At the HSE06+BSE level, NaAuI2 [P63/mmc] shows a binding energy of the first direct exciton of 0.732 eV and a n(589 nm) with excitonic effects of 2.170. At the TASK level, InPS3 [C2/m] shows an effective mass of electrons of 0.47 m0. According to r²SCAN, Ti6O [P-31m] (+3.6% uniaxial strain along [0001], other dimensions held) has a softest optical mode frequency at q = 0 (negative if unstable) of 145.1 cm-1. According to rev-vdW-DF2, 4H-tin disulfide ([1-100]–[0001] shear strain: +3.38%) has an E(ε) − E(0) of 0.824 meV per atom and a shear stress of 0.338 GPa.